Ba₃Ti₂O₇ (Ruddlesden-Popper), at zero stress / HSE06 on r²SCAN+rVV10 geometries (remark: not checked against measurements) / energy relative to 2 perovskite BaTiO3 + 1 rock-salt BaO: -403.3 meV per formula unit